Simulation summary

With r2SCAN, we obtain for MgMnSeS [P4/nmm] a magnetic moment of 0.00 μB per atom. With r2SCAN, we obtain for VS [P63/mmc] a magnetic moment of 0.00 μB per atom. Calculations on ThSe [Cmcm] with r2SCAN yield a magnetic moment of 0.00 μB per atom. With r2SCAN, we obtain for Lu2PtHg [Fm-3m] a magnetic moment of 0.00 μB per atom. Calculations on BaBi4Sb3 [Pm-3m] with r2SCAN (remark: the magnetic order is undecided) yield a magnetic moment of 0.12 μB per atom. Calculations on CsHfF5 [Cmm2] with r2SCAN yield a magnetic moment of 0.00 μB per atom. Calculations on Cs2Mo2O7 [P21/c] with r2SCAN yield a magnetic moment of 0.00 μB per atom. Calculations on HoCuAl2 [R-3m] with r2SCAN (remark: 4f moments left out) yield a magnetic moment of 0.00 μB per atom.